Simulation summary

When C on O's site in Li5TaO5 [C2/m] (site 2d at 0 0.5 0.5) is calculated with r²SCAN with HSE06 band edges (remark: further charges may be stable), the no. of unpaired electrons for defect charge +4 is 0.00, the no. of unpaired electrons for defect charge +2 is 0.00, the no. of unpaired electrons for defect charge +1 is 1, the no. of unpaired electrons for defect charge -1 is 1 and the no. of unpaired electrons for defect charge -2 is 0.00.
When carbon-site silicon (SiC) in Mg₂C₃ (magnesium sesquicarbide) [C2/m, #12] (site 2a at 0 0 0) is calculated with r²SCAN with HSE06 band edges, the no. of unpaired electrons for defect charge 0 is 0.00, the no. of unpaired electrons for defect charge -1 is 1 and the no. of unpaired electrons for defect charge -2 is 0.00.
We ran r²SCAN with HSE06 band edges on interstitial Sr in α-SrCN2 [Pnma] (remark: further charges may be stable) and found that its no. of unpaired electrons for defect charge +2 is 0.00, its no. of unpaired electrons for defect charge +1 is 1 and its no. of unpaired electrons for defect charge 0 is 0.00.
When a missing aluminum atom (VAl) in chalcopyrite copper aluminum ditelluride is calculated with r²SCAN+rVV10 with HSE06 band edges (remark: further charges may be stable), the no. of unpaired electrons for defect charge 0 is 1, the no. of unpaired electrons for defect charge -1 is 2, the no. of unpaired electrons for defect charge -2 is 1 and the no. of unpaired electrons for defect charge -3 is 0.00.
When tin-site magnesium (MgSn) in rutile tin dioxide [P4₂/mnm, #136] is calculated with r²SCAN with HSE06 band edges, the no. of unpaired electrons for defect charge +1 is 1, the no. of unpaired electrons for defect charge 0 is 0.00, the no. of unpaired electrons for defect charge -1 is 1 and the no. of unpaired electrons for defect charge -2 is 0.00.
We ran r²SCAN+rVV10 with HSE06 band edges on selenium-site nitrogen (NSe) in BaGa₂Se₄ [Cccm, #66] (site 8l at 0.24 0.91 0) and found that its no. of unpaired electrons for defect charge +1 is 2, its no. of unpaired electrons for defect charge 0 is 1 and its no. of unpaired electrons for defect charge -1 is 0.00.
When titanium-site niobium (NbTi) in Ti₃O₃N₂ [Cm, #8] (site 2a at 0.73 0 0.89) is calculated with r²SCAN with HSE06 band edges (remark: further charges may be stable), the no. of unpaired electrons for defect charge +1 is 0.00 and the no. of unpaired electrons for defect charge 0 is 1.
We ran r²SCAN with HSE06 band edges on Mg vacancy in dolomite CaMg(CO3)2 [R-3] (remark: further charges may be stable) and found that its no. of unpaired electrons for defect charge -1 is 1 and its no. of unpaired electrons for defect charge -2 is 0.00.
When Sn on As's site in anorpiment (As2S3) [P-1] (site 2i at 0.06 0.14 0.33) is calculated with r²SCAN+rVV10 with HSE06 band edges, the no. of unpaired electrons for defect charge +1 is 0.00, the no. of unpaired electrons for defect charge 0 is 1 and the no. of unpaired electrons for defect charge -1 is 0.00.
When O vacancy in BaPd(SO4)2 [C2/m] (site 8j at 0.0 0.26 0.31) is calculated with r²SCAN with HSE06 band edges (remark: further charges may be stable), the no. of unpaired electrons for defect charge 0 is 0.00 and the no. of unpaired electrons for defect charge -1 is 1.
We ran r²SCAN with HSE06 band edges on Ca vacancy in CaGe2O5 [Pbam] (remark: further charges may be stable) and found that its no. of unpaired electrons for defect charge +3 is 1, its no. of unpaired electrons for defect charge +2 is 0.00, its no. of unpaired electrons for defect charge -1 is 1 and its no. of unpaired electrons for defect charge -2 is 0.00.
We ran r²SCAN with HSE06 band edges on a fluorine interstitial (Fᵢ) in BaSr₃F₈ [Pm3̄m, #221] and found that its no. of unpaired electrons for defect charge 0 is 1 and its no. of unpaired electrons for defect charge -1 is 0.00.
We ran r²SCAN with HSE06 band edges on Mg vacancy in MgTa2Ir3Sb3 [Cc] and found that its no. of unpaired electrons for defect charge 0 is 0.00, its no. of unpaired electrons for defect charge -1 is 1 and its no. of unpaired electrons for defect charge -2 is 0.00.
We ran r²SCAN with HSE06 band edges on a hydrogen interstitial (Hᵢ) in BaPd(PO₄)₂ [C2/m, #12] (remark: further charges may be stable) and found that its no. of unpaired electrons for defect charge +1 is 0.00 and its no. of unpaired electrons for defect charge 0 is 1.
We ran r²SCAN with HSE06 band edges on a missing titanium atom (VTi) in Ti₂Pd₂AlSb [I4̄2d, #122] (remark: further charges may be stable) and found that its no. of unpaired electrons for defect charge -3 is 1 and its no. of unpaired electrons for defect charge -4 is 0.00.
We ran r²SCAN with HSE06 band edges on germanium-site aluminum (AlGe) in Li₂GeO₃ (lithium metagermanate) [Cmc2₁, #36] and found that its no. of unpaired electrons for defect charge +1 is 0.00, its no. of unpaired electrons for defect charge 0 is 1 and its no. of unpaired electrons for defect charge -1 is 0.00.
We ran r²SCAN+rVV10 with HSE06 band edges on V vacancy in Cu6NbVTe8 [P-42m] (remark: further charges may be stable) and found that its no. of unpaired electrons for defect charge 0 is 1, its no. of unpaired electrons for defect charge -1 is 2 and its no. of unpaired electrons for defect charge -2 is 3.
We ran r²SCAN with HSE06 band edges on a lithium interstitial (Liᵢ) in t-aluminum fluoride (remark: further charges may be stable) and found that its no. of unpaired electrons for defect charge +1 is 0.00 and its no. of unpaired electrons for defect charge 0 is 1.
We ran r²SCAN with HSE06 band edges on a palladium antisite on the lanthanum site (PdLa) in La₂ZnPdO₆ [P2₁/c, #14] and found that its no. of unpaired electrons for defect charge +1 is 0.00, its no. of unpaired electrons for defect charge 0 is 1 and its no. of unpaired electrons for defect charge -1 is 0.00.
When a missing nitrogen atom (VN) in C₁₂H₁₂CdCl₂N₂O₂ [P1̄, #2] is calculated with r²SCAN+rVV10 with HSE06 band edges, the no. of unpaired electrons for defect charge +1 is 0.00 and the no. of unpaired electrons for defect charge 0 is 1.
When Al on Ge's site in BaGe2 [Pnma] (site 4c at 0.42 0.25 0.59) is calculated with r²SCAN with HSE06 band edges, the no. of unpaired electrons for defect charge 0 is 1 and the no. of unpaired electrons for defect charge -1 is 0.00.
We ran r²SCAN with HSE06 band edges on F on O's site in Y3CuO6 [P-1] (site 2i at 0.48 0.74 0.98) (remark: further charges may be stable) and found that its no. of unpaired electrons for defect charge +1 is 0.00 and its no. of unpaired electrons for defect charge 0 is 1.
We ran r²SCAN with HSE06 band edges on Al on Si's site in CaAl2SiO6 [Cc] (remark: further charges may be stable) and found that its no. of unpaired electrons for defect charge 0 is 1 and its no. of unpaired electrons for defect charge -1 is 0.00.
When zirconium-site aluminum (AlZr) in Ca₂Zr₃O₈ [C2/m, #12] (site 2a at 0 0 0) is calculated with r²SCAN with HSE06 band edges (remark: further charges may be stable), the no. of unpaired electrons for defect charge +1 is 0.00, the no. of unpaired electrons for defect charge 0 is 1 and the no. of unpaired electrons for defect charge -1 is 0.00.
When germanium-site antimony (SbGe) in Cu₂HgGeSe₂S₂ [C2, #5] is calculated with r²SCAN with HSE06 band edges, the no. of unpaired electrons for defect charge +1 is 0.00 and the no. of unpaired electrons for defect charge 0 is 1.
We ran r²SCAN with HSE06 band edges on zinc-site aluminum (AlZn) in trirutile zinc tantalate and found that its no. of unpaired electrons for defect charge +1 is 0.00, its no. of unpaired electrons for defect charge 0 is 1 and its no. of unpaired electrons for defect charge -1 is 0.00.
When Ti on La's site in La2Ti2O7 [P21] (site 2a at 0.35 0.54 0.89) is calculated with r²SCAN with HSE06 band edges (remark: further charges may be stable), the no. of unpaired electrons for defect charge +1 is 0.00 and the no. of unpaired electrons for defect charge 0 is 1.
When zinc-site lithium (LiZn) in tetragonal Sr₂ZnMoO₆ is calculated with r²SCAN with HSE06 band edges, the no. of unpaired electrons for defect charge +2 is 1, the no. of unpaired electrons for defect charge +1 is 0.00 and the no. of unpaired electrons for defect charge -1 is 0.00.
We ran r²SCAN+rVV10 with HSE06 band edges on a tellurium interstitial (Teᵢ) in Sr₃TeS₂ [Immm, #71] and found that its no. of unpaired electrons for defect charge +1 is 1 and its no. of unpaired electrons for defect charge 0 is 0.00.
We ran r²SCAN+rVV10 with HSE06 band edges on N vacancy in LiAl(NH2)4 [P21/c] (site 4e at 0.21 0.54 0.23) (remark: further charges may be stable) and found that its no. of unpaired electrons for defect charge +1 is 0.00 and its no. of unpaired electrons for defect charge 0 is 1.
When a bismuth antisite on the magnesium site (BiMg) in trirutile-type magnesium bismuthate is calculated with r²SCAN with HSE06 band edges (remark: further charges may be stable), the no. of unpaired electrons for defect charge +2 is 1.
When titanium-site chromium (CrTi) in titanium dioxide-II is calculated with r²SCAN with HSE06 band edges, the no. of unpaired electrons for defect charge +2 is 0.00, the no. of unpaired electrons for defect charge +1 is 1, the no. of unpaired electrons for defect charge 0 is 2 and the no. of unpaired electrons for defect charge -1 is 3.